According to r2SCAN meta-GGA, rhombohedral titanium indium carbide (Ti₄InC₂) (No. 166) has a mean Bader basin volume (Ti) of 11.7 Å³, a mean Bader basin volume (In) of 25.6 Å³ and a mean Bader basin volume (C) of 13.5 Å³.
According to r2SCAN+U+rVV10, monoclinic cadmium iron bromide (CdFe₂Br₈) (No. 12) has a mean Bader basin volume (Cd) of 17.0 Å³, a mean Bader basin volume (Fe) of 12.3 Å³ and a mean Bader basin volume (Br) of 37.2 Å³.
At the r2SCAN+rVV10 level, tetragonal rubidium barium neptunium sulfide (RbBaNpS₄) (No. 107) shows a mean Bader basin volume (Rb) of 28.1 Å³, a mean Bader basin volume (Ba) of 29.8 Å³, a mean Bader basin volume (Np) of 17.5 Å³ and a mean Bader basin volume (S) of 34.0 Å³.
According to r2SCAN+U, Cu2CoB2O6 (P21/c) has a mean Bader basin volume (Cu) of 9.8 Å³, a mean Bader basin volume (Co) of 9.5 Å³, a mean Bader basin volume (B) of 1.5 Å³ and a mean Bader basin volume (O) of 12.9 Å³.
According to r2SCAN meta-GGA, tetragonal intermetallic La₂Cu₃ZnGa₄ (No. 115) has a mean Bader basin volume (La) of 22.1 Å³, a mean Bader basin volume (Cu) of 17.0 Å³, a mean Bader basin volume (Zn) of 16.7 Å³ and a mean Bader basin volume (Ga) of 18.5 Å³.
At the r2SCAN meta-GGA level, Ca2W2N5 (C2/m) shows a mean Bader basin volume (Ca) of 12.9 Å³, a mean Bader basin volume (W) of 11.9 Å³ and a mean Bader basin volume (N) of 16.3 Å³.
According to r2SCAN+rVV10, monoclinic silver sulfide (AgS₄) (No. 12) has a mean Bader basin volume (Ag) of 20.8 Å³ and a mean Bader basin volume (S) of 24.2 Å³.
According to r2SCAN meta-GGA, orthorhombic intermetallic La₄PdSn₈ (No. 25) has a mean Bader basin volume (La) of 24.3 Å³, a mean Bader basin volume (Pd) of 22.7 Å³ and a mean Bader basin volume (Sn) of 31.6 Å³.
At the r2SCAN+rVV10 level, triclinic C₁₅H₁₂Au₂Cl₆N₄ (No. 2) shows a mean Bader basin volume (Au) of 20.0 Å³, a mean Bader basin volume (C) of 10.4 Å³, a mean Bader basin volume (N) of 10.3 Å³, a mean Bader basin volume (H) of 5.8 Å³ and a mean Bader basin volume (Cl) of 30.2 Å³.
According to r2SCAN meta-GGA, orthorhombic barium calcium gold nitride (BaCaAuN) (No. 63) has a mean Bader basin volume (Ba) of 26.2 Å³, a mean Bader basin volume (Ca) of 14.4 Å³, a mean Bader basin volume (Au) of 32.9 Å³ and a mean Bader basin volume (N) of 21.4 Å³.
At the r2SCAN meta-GGA level, Li3SbO4 (P2/c) shows a mean Bader basin volume (Li) of 3.0 Å³, a mean Bader basin volume (Sb) of 8.9 Å³ and a mean Bader basin volume (O) of 14.4 Å³.
According to r2SCAN meta-GGA, Ti4Ta2In3N3 (C2/c) has a mean Bader basin volume (Ti) of 10.2 Å³, a mean Bader basin volume (Ta) of 15.8 Å³, a mean Bader basin volume (In) of 23.0 Å³ and a mean Bader basin volume (N) of 11.1 Å³.
According to r2SCAN meta-GGA, cubic rubidium potassium chromium hydride (Rb₂KCrH₆) (No. 225) has a mean Bader basin volume (Rb) of 27.8 Å³, a mean Bader basin volume (K) of 20.9 Å³, a mean Bader basin volume (Cr) of 11.4 Å³ and a mean Bader basin volume (H) of 12.4 Å³.
According to r2SCAN meta-GGA, monoclinic potassium mercury rhodium fluoride (KHg₂RhF₈) (No. 10) has a mean Bader basin volume (K) of 17.3 Å³, a mean Bader basin volume (Hg) of 18.6 Å³, a mean Bader basin volume (Rh) of 11.9 Å³ and a mean Bader basin volume (F) of 13.1 Å³.
At the r2SCAN meta-GGA level, MgGa6 (P4/mmm) shows a mean Bader basin volume (Mg) of 6.2 Å³ and a mean Bader basin volume (Ga) of 20.5 Å³.
According to r2SCAN+rVV10, C13H9AlBCl6N (P-1) has a mean Bader basin volume (N) of 12.8 Å³, a mean Bader basin volume (H) of 6.2 Å³, a mean Bader basin volume (Al) of 4.5 Å³, a mean Bader basin volume (B) of 2.4 Å³, a mean Bader basin volume (C) of 10.6 Å³ and a mean Bader basin volume (Cl) of 34.2 Å³.